With r²SCAN+U, we obtain for MgNiW₂O₈ (P1) a volume of 11 Å³ per atom.

With r²SCAN+U, we obtain for SrCa5Mn4Ga2O16 (Pm) a minimum Ga–O interatomic distance of 1.82 Å, a minimum Mn–O interatomic distance of 1.91 Å, a minimum Ca–O interatomic distance of 2.29 Å and a minimum Sr–O interatomic distance of 2.49 Å.

With DFT (r2SCAN), we obtain for Zr2Ta2Ru (I4/mmm) an imaginary part of the interband dielectric function at 3 eV of 18 and an imaginary part of the interband dielectric function at 5 eV of 12.

With r²SCAN+rVV10, we obtain for Ag₄GeTe₃ (Cc) a volume of 26 Å³ per atom.

With DFT (r2SCAN), we obtain for La₆BO₆N₃ (Cmcm) a conduction-band effective mass of 0.74 m_e.

Calculations on ullmannite-type PdSbS with DFT (r2SCAN) yield an ε′(633 nm) of 1.4 and an absorptive part ε_2 of the complex permittivity for 633 nm light of 15.

Calculations on W₈Ru (I4/mmm) with DFT (r2SCAN) yield an absorptive part ε_2 of the interband dielectric function averaged from 800 to 2500 nm of 53.

With DFT (r2SCAN), we obtain for Zr₂Rh₃Ga₉ (Cmcm) a mean Zr Bader volume of 15.3 Å3, a mean Rh Bader volume of 18.8 Å3 and a mean Ga Bader volume of 14.7 Å3.

With DFT (r2SCAN), we obtain for γ-Zn3(PO4)2 (P21/c) a conduction-band effective mass of 0.45 m_e.

With r²SCAN shifted to the HSE06 gap, we obtain for Cs3Cu5O4 (P21/c) a long-wavelength refractive index of 1.94, a clamped-ion dielectric permittivity ε(∞) of 3.77, an index of refraction n for 589 nm light of 2.03, an optical birefringence (λ → ∞) of 0.028, a birefringence value (Δn) at λ = 589 nm of 0.036 and a constringence of 13.

Calculations on RbAgPb2Br6 (R3) with r²SCAN+rVV10 yield an enthalpy of formation of -1.1 eV/atom.

Calculations on Ba₄CeS₆ (R3̄c) with hybrid DFT (HSE06) yield a calculated VBM–CBM gap of 2.5 eV.

Calculations on Hf₄MoIn₃ (P4/mmm) with DFT (r2SCAN) yield a calculated VBM–CBM gap of 0.0 eV.

Calculations on Cs₂RbF₃ (I4/mmm) with DFT (r2SCAN) yield a minimum Rb–F interatomic distance of 2.81 Å and a minimum Cs–F interatomic distance of 2.92 Å.

Calculations on Y₂RhBi (P2₁/m) with r²SCAN+rVV10 yield a colour parameter L* of 74, an a* (CIELAB colour) of 2, a CIELAB b* of 1 and a C* of 2.

Calculations on Nb3Ru (Fm-3m) with DFT (r2SCAN) yield a colour parameter L* of 84, an a* (CIELAB colour) of 1, a CIELAB b* of 1 and a C* of 2.

With r²SCAN+rVV10, we obtain for Y₆PTe₅ (C2/m) an absorption cross section per unit volume of a small sphere in water from 400 to 700 nm of 17 μm²/μm³ and an absorption cross section per unit volume of a small sphere in water from 700 to 1350 nm of 12 μm²/μm³.

Calculations on Ba₂PtAg₃ (Fmmm) with DFT (r2SCAN) yield an unscreened Drude plasma frequency ħω_p of 3.61 eV, an unscreened plasma energy (minimum over polarisation directions) of 2.83 eV, an energy of the lowest plasmon mode of 7.63 eV, a solar absorptance of an opaque sample of 52 %, a luminous transmittance of a 10 nm thick film of 38 % and a spectral width of the indefinite-permittivity range of 0.00 eV.

With DFT (r2SCAN), we obtain for NH₄KI₂ (I4₁/amd) an electric field gradient V_zz at K of 0.079 ×10²¹ V/m², an EFG asymmetry parameter η at the K site of 0.00, a magnitude of the K quadrupole coupling constant of 0.115 MHz, a maximum potassium nuclear quadrupole resonance (NQR) frequency of 0.058 MHz, an electric field gradient V_zz at N of -0.185 ×10²¹ V/m² and an EFG asymmetry parameter η at the N site of 0.00.

Calculations on Pd₂AgB (R3m) with DFT (r2SCAN) yield an electric field gradient V_zz at Ag of -4.56 ×10²¹ V/m², an EFG asymmetry parameter η at the Ag site of 0.00, an electric field gradient V_zz at B of 0.22 ×10²¹ V/m², an EFG asymmetry parameter η at the B site of 0.00, a magnitude of the B quadrupole coupling constant of 0.220 MHz and a maximum boron nuclear quadrupole resonance (NQR) frequency of 0.110 MHz.

Calculations on ZrSb₂ (zirconium diantimonide) (Pnnm) with DFT (r2SCAN) yield a bulk modulus B_0 of 86 GPa.

Calculations on K₂NaAlAs₂ (Ibam) with r²SCAN+rVV10 yield an electric field gradient V_zz at K of -1.34 ×10²¹ V/m², an EFG asymmetry parameter η at the K site of 0.38, a magnitude of the K quadrupole coupling constant of 1.96 MHz, a maximum potassium nuclear quadrupole resonance (NQR) frequency of 1.00 MHz, an electric field gradient V_zz at Na of 1.05 ×10²¹ V/m² and an EFG asymmetry parameter η at the Na site of 0.66.

With hybrid DFT (HSE06), we obtain for NaScPo₂ (R3̄m) a calculated VBM–CBM gap of 1.1 eV.

Calculations on CaTe₂O₅ (Pbcn) with hybrid DFT (HSE06) yield a calculated direct gap E_g^dir of 3.90 eV, a calculated band gap in the presence of spin-orbit coupling of 3.86 eV and a calculated lowest direct energy gap with spin–orbit effects of 3.86 eV.

With DFT (r2SCAN), we obtain for MgAu4Zn5 (C2/m) an imaginary part of the interband dielectric function at 0.5 eV of 77, an imaginary part of the interband dielectric function at 0.75 eV of 50, an imaginary part of the interband dielectric function at 1 eV of 49, an imaginary part of the interband dielectric function at 1.25 eV of 39, an imaginary part of the interband dielectric function at 1.5 eV of 26 and an imaginary part of the interband dielectric function at 2 eV of 19.

Calculations on TcAuAl₂ (P4/mmm) with DFT (r2SCAN) yield an absorptive part ε_2 of the interband dielectric function averaged from 800 to 2500 nm of 12.

With DFT (r2SCAN), we obtain for CrNi3Pt4 (I4/mmm) a modulus of rigidity (G) of 99.4 GPa, a Young's modulus E of 258 GPa, a Poisson's ratio of 0.30, a theoretical density of 15.6 g/cm³, a bulk modulus of 214 GPa and a universal anisotropy of 0.47.

With r²SCAN+rVV10, we obtain for C₂₈H₁₆Br₄N₄ (P1̄) a minimum C–H interatomic distance of 1.08 Å, a C–C nearest-neighbor distance of 1.26 Å, a minimum C–N interatomic distance of 1.34 Å and a minimum C–Br interatomic distance of 1.89 Å.

Calculations on Na2CoMn2S6 (C2/m) with DFT (r2SCAN) yield a minimum Co–S interatomic distance of 2.29 Å, a minimum Mn–S interatomic distance of 2.37 Å and a minimum Na–S interatomic distance of 2.84 Å.

With DFT (r2SCAN), we obtain for calcio-olivine (calcium orthosilicate) a ratio of bulk modulus to shear modulus of 1.87, a longitudinal wave speed c_L of 7.53 km s⁻¹, a speed of sound (transverse waves) of 4.21 km s⁻¹, a Debye sound velocity v_D of 4.69 km s⁻¹, a Debye temperature (Θ_D) of 583 K and an amorphous limit of the lattice thermal conductivity of 1.6 W/(m·K).

With DFT (r2SCAN), we obtain for TiCo₆Al (P4/mmm) a per-atom electron population of the occupied Ti(3d) states of 3.0, an E_F-referenced center of mass of the occupied Ti 3d partial DOS of -2.72 eV, a per-atom electron population of the occupied Co(3d) states of 7.8, an E_F-referenced center of mass of the occupied Co 3d partial DOS of -2.65 eV, a per-atom electron population of the occupied Al(3p) states of 2.6 and an E_F-referenced center of mass of the occupied Al 3p partial DOS of -4.43 eV.

With r²SCAN+rVV10, we obtain for ordered Mg₀.₅Hg₀.₅Se (Pmn2₁) an elastic tensor component C11 of 77.1 GPa, an elastic tensor component C12 of 32.0 GPa, an elastic tensor component C13 of 46.9 GPa, an elastic tensor component C22 of 74.7 GPa, an elastic tensor component C23 of 44.6 GPa and an elastic tensor component C33 of 61.5 GPa.